formula & symmetry & functional & V/N [Å³ per atom] \\
\hline
LaY2In & P4/mmm & rev-vdW-DF2 & 30.5 \\